When the intrinsic SF on (111) in Al (Fm-3m) is calculated with RPBE on r²SCAN geometries, the fault energy is 120 mJ/m².
We ran ωB97X-D3(BJ) on gaseous GeMe(NH2) (name: amido(methyl)germanium) and found that its Ge-C distance is 1.995 Å, its Ge-N distance is 1.818 Å and its C-Ge-N angle is 96 degrees.
When tetrakis(dimethylamido)hafnium adsorbed on a full inhibitor layer of CF3COOH (bound by CF3COOH → C2OF3* + O* + ½ H2; 3.4 per nm²), less one molecule per cell, on bare W(110) (1.48 nm² cell) is calculated with transition-state theory on optB88-vdW//r²SCAN+rVV10 (remark: not checked against measurements; the adsorbed precursor is ionized, so this holds only at about one per cell; with estimated vibrations), the Arrhenius activation energy of molecular desorption (250 °C) is 1.56 eV, the log10 of the rate constant of molecular desorption in s⁻¹ (150 °C) is 0.5, the log10 of the rate constant of molecular desorption in s⁻¹ (250 °C) is 4.1 and the log10 of the rate constant of molecular desorption in s⁻¹ (350 °C) is 6.5.
We ran r²SCAN+rVV10 on AlMe2Cl adsorbed on amorphous SiO2 with 4.1 Si-CH3 per nm² (molecular adsorption, coverage 0.69 nm⁻²) (remark: one small patch, and a learned potential made the glass) and found that its deformation energy of the surface is 0.18 eV, its deformation energy of the adsorbate is 0.31 eV, its interaction energy of the deformed adsorbate and surface is -1.48 eV and its nonlocal dispersion term of the adsorption energy is -0.30 eV.
When the elementary step SiF2N(CH3)2* → N(CH3)2* + SiF2* over the Si termination of hexagonal MoSi2(10-11) is calculated with rev-vdW-DF2, the N-Si distance in the transition state (breaking bond) is 2.86 Å, the magnitude of the transition state's imaginary frequency (rigid slab) is 87 cm-1, the net Bader charge on the adsorbate in the transition state is -0.76 e and the zero-point correction to the forward barrier is -0.05 eV.
We ran r²SCAN+rVV10 on the reaction Si-C + H2 → Si-H + H-C of one molecule with one Si-C bond in hydrogenated amorphous SiCN with 39 atomic percent hydrogen (simulated as Si36N22C28H54) (at a single typical bond 1.85 Å long, where the attacked Si has 1 Si–H, 1 Si–N and 2 Si–C bonds and the leaving C has 1 C–H and 3 C–Si bonds, the reacting one at 106°, 110° and 116° to the others) (remark: barely checked against measurements; the glass is a bond-switching model; other bonds change too; probably about 0.2 eV too low, to judge by coupled cluster on molecules) and found that its transition-state energy (relative to the free gas and the empty glass) is 3.12 eV and its activation barrier (from the molecule's lowest state beside the bond) is 3.21 eV.
When gaseous InMe2(NEtMe) (name: (ethylmethylamido)dimethylindium) is calculated with binary-encounter-Bethe (BEB) theory on Hartree-Fock orbitals with an ωB97M-V threshold (remark: not checked against measurements), the electron-impact ionization rate coefficient (Maxwellian electrons, kT = 2 eV) is 8.4e-16 m³/s, the electron-impact ionization rate coefficient (Maxwellian electrons, kT = 3 eV) is 5.2e-15 m³/s, the electron-impact ionization rate coefficient (Maxwellian electrons, kT = 5 eV) is 2.9e-14 m³/s and the electron-impact ionization rate coefficient (Maxwellian electrons, kT = 10 eV) is 1.4e-13 m³/s.
We ran harmonic transition-state theory on r²SCAN+rVV10//rev-vdW-DF2 on CH2NCH(ads) → CH2N(ads) + CH(ads) on Si-terminated t-WSi2(112) (remark: the same calculation in rev-vdW-DF2 missed its lab check on barriers; the barrier may be too low, as DFT didn't follow the whole path) and found that its log10 of the forward rate constant in s⁻¹ (200 °C) is -2.3, its log10 of the forward rate constant in s⁻¹ (300 °C) is 0.4 and its log10 of the forward rate constant in s⁻¹ (400 °C) is 2.3.
When gaseous TiClBr2⁻ (triplet, anion of: dibromochlorotitanium) is calculated with ωB97X-D3(BJ), the Hirshfeld charge on the Ti atom is 0.14 e, the Hirshfeld charge on the Cl atom is -0.36 e, the Hirshfeld charge on each Br atom is -0.39 e, the Hirshfeld spin population on the Ti atom is 1.88, the Hirshfeld spin population on the Cl atom is 0.02 and the Hirshfeld spin population on each Br atom is 0.05.
When a free pair of neutral helium and hafnium atoms (lowest electronic state found, relative to the separated-atom limit) is calculated with scalar-relativistic MP2 (remark: not checked against measurements; lacks spin-orbit coupling, which matters here), the interaction energy (1.2 Å apart) is 8.868 eV, the interaction energy (1.3 Å apart) is 5.680 eV, the interaction energy (1.4 Å apart) is 3.644 eV, the interaction energy (1.5 Å apart) is 2.368 eV, the interaction energy (1.6 Å apart) is 1.584 eV and the interaction energy (1.8 Å apart) is 0.827 eV.
When the reaction C3H9Si* + H2O → C3H10OSi + H* at a full inhibitor layer of (dimethylamino)trimethylsilane (bound by SiMe3(NMe2) + H* → SiC3H9* + C2H7N; 2.0 per nm²) on β-Si3N4(0001) with 6.0 OH and 6.0 NH per nm² (1.50 nm² cell, gas at 10 Pa) is calculated with transition-state theory on r²SCAN+rVV10 (remark: this method missed its lab check on layers' densities and losses; the slab has a lower form), the log10 of the rate constant of desorption of the gaseous product in s⁻¹ (250 °C) is 10.2 and the log10 of the reaction probability per collision (250 °C) is -15.0.
When an O atom (bonded to 2 In and 1 Zn; 3.06 Å from the defect) at an O vacancy (charge +2; the missing O was bonded to 1 In, 1 Ga and 1 Zn; nearest metals Ga at 2.2 Å, In at 2.3 Å, Zn at 2.3 Å, Zn at 2.7 Å and Zn at 3.2 Å) in amorphous InGaZnO4 generated with a cooling rate of 3 K/ps is calculated with DFT (r2SCAN) (remark: such values missed their lab check; a learned potential made the glass), the quadrupole coupling C_Q of ¹⁷O is 4.65 MHz and the field-gradient asymmetry η is 0.29.